Within r²SCAN, Hf2Pd9Ag (space group P4/mmm) is found to have a distance between the nearest hafnium and palladium atoms of 2.74 Å, a NN Pd–Pd separation of 2.79 Å and a distance between the nearest palladium and silver atoms of 2.81 Å. orthorhombic Br₅Ca₃Cl (space group Cmmm) was studied in r2SCAN+rVV10, where its energy spacing of the two uppermost valence bands equals 0.12 eV. orthorhombic HfPd₄Pt₃ (space group Immm) was studied in r²SCAN, where its plasma energy equals 4.06 eV, its rms electron group velocity at E_F equals 3.80 ×10⁵ m/s, its ρ·λ equals 13.4 ×10⁻¹⁶ Ω m², its ω_p,min equals 3.20 eV, its largest intraband plasma frequency equals 4.52 eV and its figure of merit ρλ along the optimal transport axis equals 10.3 ×10⁻¹⁶ Ω m². Gd6FeBi2 (space group P-62m) was studied in r2SCAN+rVV10, where its spectral reflectance R(λ) at 450 nm equals 42 %, its spectral reflectance R(λ) at 550 nm equals 41 %, its spectral reflectance R(λ) at 633 nm equals 42 % and its spectral reflectance R(λ) at 650 nm equals 42 %.